Simulation summary

compound & symmetry & system & method & remark & result \\
\hline
C16H12Ag2N8 & P-1 & holes & r²SCAN+SOC & - & Seebeck coefficient at room temperature and a carrier concentration of 1e+18 cm⁻³ 606 uV/K; Seebeck coefficient at room temperature and a carrier concentration of 1e+19 cm⁻³ 409 uV/K; Seebeck coefficient at room temperature and a carrier concentration of 1e+20 cm⁻³ 220 uV/K; Seebeck coefficient at room temperature and a carrier concentration of 1e+21 cm⁻³ 71 uV/K \\
O7 S2 Sr1 & P-1 & holes & r²SCAN+SOC & The holes are so heavy that they may hop rather than move in bands, which the calculation assumes & Seebeck coefficient at room temperature and a carrier concentration of 1e+18 cm⁻³ 789 uV/K; Seebeck coefficient at room temperature and a carrier concentration of 1e+19 cm⁻³ 590 uV/K; Seebeck coefficient at room temperature and a carrier concentration of 1e+20 cm⁻³ 392 uV/K; Seebeck coefficient at room temperature and a carrier concentration of 1e+21 cm⁻³ 192 uV/K \\
Cs2AgNbS4 (cesium silver niobium sulfide) & Fddd & - & r²SCAN+rVV10 and r²SCAN & - & conduction-band Fröhlich electron–phonon coupling constant 7.67; Fröhlich coupling constant α for holes 4.84; stabilisation energy of the hole polaron 84 meV; effective LO phonon energy ħω_LO 16 meV \\
P1 S4 Sc1 & P-1 & at 300 K & r²SCAN+rVV10 & - & median mean free path (MFP) of heat-conducting phonons 34 nm; v_median of heat-carrying phonons 2.6 km s⁻¹; κ-weighted median phonon relaxation time 12 ps \\
Tl3NbSe4 (thallium niobium selenide) & Pmn2_1 & - & r²SCAN+rVV10 & - & formation energy per atom -0.60 eV atom⁻¹ \\
L12 Pt3In & Pm-3m & at 600 K & r2SCAN meta-GGA & metallic, and in good metals electrons carry most of the heat; by r2SCAN, their part is 35 W/(m K) at 300 K; the lattice part leaves out scattering by electrons, so may be too high & lattice contribution to the thermal conductivity 1.9 W/m-K; lattice thermal conductivity κ_pure of isotopically pure material 1.9 W/m-K; lattice thermal conductivity κL for 100 nm grains 1.6 W/m-K; lattice contribution to the thermal diffusivity 0.75 mm²/s; heat capacity at constant volume (Cv) 2.54 MJ/(m³ K); Cv-weighted anharmonic phonon linewidth as % of frequency 6.2 \\
pyrite-type PdN2 & - & - & r2SCAN meta-GGA & - & one-dimensional r.m.s. amplitude of vibration of palladium atoms at 298 K 0.071 Å; one-dimensional r.m.s. amplitude of vibration of nitrogen atoms at 298 K 0.081 Å \\
NaNdO2 & I41/amd & at 600 K & r2SCAN meta-GGA & - & median mean free path (MFP) of heat-conducting phonons 17 nm; v_median of heat-carrying phonons 2.9 km s⁻¹; κ-weighted median phonon relaxation time 5.5 ps \\